Calculated properties

compound	space group	case	theory	remark	result	expt.
MgCdSSe	R3m	-	PBE	-	maximum zone-centre phonon frequency ω_max of the modelled cell 326.9 1/cm	-
InAlO3	R3c, #161	-	r²SCAN	-	mh* (harmonic average over directions) 2.738 m0	-
HfZrSi2O8	I-4m2, #119	-	PBE	-	volume per atom 11 Å^3/atom	-
Si7C	P-43m, #215	-	revPBE	-	ΔEf 0.2 eV/atom	-
MgAlPO5	P21/c	-	HSE06@PBE	-	calculated Eg 7.0 eV	-
Hf4Zr4C3N5	P1, #1	neutral hafnium vacancy (site 4 of 4), 32-atom cell	r2SCAN+D3(BJ)	-	D(E) averaged from about 0.4 eV below to about 0.4 eV above EF 0.202 states/eV per atom	-
4H-SnS2	P63mc, #186	chlorine dopant on a sulfur site (site 2 of 2), 1 in 16	r²SCAN	doubtful: it includes the strain energy of another functional's geometry	substitutional energy -0.1 eV	-
CdSb (010) surface	Pbca, #61	8.3 Å film	r²SCAN	-	CBM depth below vacuum 3.7 eV	-
CdZnGeS4	Imma, #74	-	RPBE+D3	-	ΔEf -0.5 eV/atom	-
ordered RhGe0.5Si0.5	Pmn21, #31	-	PET-OMat-S (machine-learned potential)	-	ΔEf -0.7 eV/atom	-
monoclinic Ga2O3	-	-	vdW-DF2	doubtful: it includes the strain energy of another functional's geometry	ΔEf -1.8 eV/atom	formation enthalpy = -1089 kJ/mol, or -2.257 eV/atom (298.15 K)
ordered GaTe0.5Se0.5	P3m1, #156	-	PBE+D3	-	mh* (harmonic average over directions) 0.174 m0	-
GaAlO3	P1, #1	neutral oxygen vacancy (site 2 of 6), 30-atom cell, from the pure elements	PBE	-	formation energy E_f 6.3 eV	-
Ti2N2ClBr	Pmm2	-	MACE-MPA-0+D3(BJ) (machine-learned potential)	-	ΔEf -1.6 eV/atom	-
2H-WS2	P63/mmc, #194	-	LDA	doubtful: it includes the strain energy of another functional's geometry	ΔEf -1.0 eV/atom	formation enthalpy = -259.4 kJ/mol (hexagonal, 298 K)
Hf3SiO8	Immm	-	r²SCAN	-	maximum zone-centre phonon frequency ω_max of the modelled cell 848.6 1/cm; energy relative to the composition-weighted average of HfO2 and SiO2 in their P42/mnm forms 116.2 meV per atom	-
Ba2FeNbO6	P4/mmm, #123	lanthanum dopant on a barium site, 12.5% La	PBEsol	not the ground state	cell length a 3.988 Å; unit cell dimension c 8.248 Å; mean dopant–neighbour distance over the 12 closest atoms 2.812 Å; relative variation of the volume per atom -0.367 %	-
ordered Ta1.5Nb0.5O5	Pm, #6	-	r²SCAN	doubtful	cell length a 5.599 Å	-
SnGeSb4Se8	-	sheet	LDA	doubtful	WF 5.2 eV	-
RuCoIrNiSi8	P2/m, #10	-	PET-OMat-S (machine-learned potential)	-	volume per atom 14 Å^3/atom	-
omega-Zr (0001) surface	-	11.4 Å film	AM05	-	D(E) averaged from about 0.2 eV below to about 0.2 eV above EF 1.155 states/eV per atom	-
scheelite-type HfGeO4	-	neutral hafnium vacancy, 24-atom cell	PBEsol	-	average nearest-neighbor outward relaxation at the defect site 0.319 Å; largest host-atom relaxation distance 0.786 Å	-
Hf2ZrS6	P-31m, #162	free-standing 2D crystal, 1 layer	LDA	-	calculated Eg 1.0 eV	-
Bi2O2ClBr	P21/m	-	HSE06@PBE	-	calculated Eg 3.3 eV	-
ScCdInO4	R3m, #160	-	PBEsol	-	calculated widest gap in the density of states around EF 1.250 eV; calculated occupied-unoccupied gap 1.250 eV	-
ordered Al0.5Ga0.5As	Cm, #8	-	HSE06@PBE	-	calculated Eg 1.7 eV	-
Nb2W5	C2/m	(001) surface, 5.2 Å film	PBEsol	-	mean nearest-neighbour distance 2.623 Å; film thickness t from the outermost nuclear positions 4.035 Å; minimum interatomic distance 2.559 Å	-
Co2NiSi6	I4/mmm	(100) surface, 7.6 Å film	PBE	-	surface energy σ 1.6 J m⁻²	-
L11 NiCu	R-3m, #166	-	PBEsol	doubtful	D(E) averaged from about 0.2 eV below to about 0.2 eV above EF 0.846 states/eV per atom; spin polarisation of the electronic states near the Fermi level -25.47 %; maximum atom-resolved spin moment 0.202 μ_B	-
Ga2AlAsSb2	P3m1, #156	-	PBE+D3(BJ)	-	calculated occupied-unoccupied gap 0.000 eV	-
Hf2CN	C2/m, #12	neutral carbon vacancy, 32-atom cell	r²SCAN	-	average nearest-neighbor outward relaxation at the defect site 0.080 Å; largest host-atom relaxation distance 0.095 Å	-
Mg3Sb2	P-3m1	In substituting for Mg (7-fold site), 1 in 18	PBEsol	-	cell length a 4.568 Å; unit cell dimension c 7.196 Å; mean dopant–neighbour distance over the 7 closest atoms 3.028 Å; relative variation of the volume per atom 0.779 %	-